Computed values

With SevenNet-0 (machine-learned potential), we obtain for neutral V_Ge (9-fold site) in Ca5Ge3H [No. 140] (36-site supercell, all Δμ = 0 relative to the elemental phases) an energy of formation of 1.36 eV.
Calculations on Cd2Hg4S3Se3 [No. 8] with r²SCAN+D4+SOC yield a computed electronic gap between occupied and empty levels of 0.046 eV.
With GW (G0W0@r²SCAN), we obtain for Ga4PAsSb2 [I-4] a computed width of the largest electronic gap close to EF of 1.313 eV and a computed electronic gap between occupied and empty levels of 1.313 eV.
Calculations on neutral V_O (next to 3 Fe and 1 Mn) in copper manganese iron oxide CuMnFe4O8 [No. 216] (calculated in a cell of 28 atoms) with r2SCAN yield an electronic density of states near the Fermi level (within about 0.4 eV) of 0.453 states/eV per atom, a near-EF spin polarization of 34.58 %, a cell spin magnetic moment of 47.84 μ_B and a largest on-site spin moment of 4.151 μ_B.
Calculations on neutral interstitial vanadium in vanadium niobium oxide VNbO4 [No. 51] (calculated in a cell of 24 atoms) with mBEEF yield an electronic density of states near the Fermi level (within about 0.4 eV) of 0.251 states/eV per atom, a near-EF spin polarization of 49.52 %, a cell spin magnetic moment of 11.84 μ_B and a largest on-site spin moment of 2.709 μ_B.
Calculations on W3SiO8 [No. 71] with PBEsol yield an electronic density of states near the Fermi level (within about 0.4 eV) of 0.298 states/eV per atom.
With HSE06, we obtain for the (010) surface of Sc3In2Se6 [C2/m] (17.3 Å film) an E_vac − EF of 5.15 eV.
With HSE06, we obtain for Se_C (next to 6 Zr) in aluminum zirconium carbide Al4Zr2C5 [No. 12] (on 1 of 15 sublattice sites) an electronic density of states near the Fermi level (within about 0.4 eV) of 0.098 states/eV per atom.